crystal, symmetry, theory, remark, result
NaO2Cl, Cmcm, r²SCAN+D4, -, cell volume per atom 14.7 Å^3/atom
PtRh, "Pmmn, no. 59", rMS-RPBEl, -, cell volume per atom 14.3 Å^3/atom
CaCu2Se2, P-3m1, GGA-PBEsol, doubtful, static dielectric constant 15.2
ordered Mg₀.₅Hg₀.₅C₂N₂S₂, "I4̄, no. 82", GGA-PBEsol, -, calculated band gap Eg 2.64 eV